crystal	space group	case	method	result
scheelite calcium tungstate	-	under uniaxial strain of -1.5% in the [001] direction	HSE06	minimum optical phonon frequency ω_min at the Γ point (imaginary modes negative) 88.09 cm⁻¹
trigonal Mg2STe	P3m1	under uniaxial strain of -1% in the [0001] direction	PBEsol	strain energy Es 0.391 meV per atom; uniaxial stress (tension positive) -0.451 GPa